DFT results

* Mg4VO5 (space group I4/m): hybrid DFT (HSE06) (remark: not the ground state) calculated band gap 2.72 eV